Simulation summary

- V₄W₃ (space group I4/mmm, no. 139): PBEsol (remark: without LO-TO splitting) highest phonon wavenumber at q = 0 (without LO–TO splitting) 313 cm-1
- NbCo₃Ni₃Al (space group Amm2, no. 38), neutral point defect v_{Co} (site 2 of 2), 32-atom supercell, elemental reference states: SOGGA (remark: doubtful: it includes the strain energy of another functional's geometry) formation energy 1.8 eV
- RhAu3Cu4 (space group C2/m), (100) surface, 10.0 Å film: HSE06 computed Eg 0.0 eV
- Sc₃In₂Se₆ (space group C2/m, no. 12), (010)-oriented surface, 17.3 Å slab: r2SCAN+SOC (remark: doubtful: it includes the strain energy of another functional's geometry) surface energy 0.7 J/m^2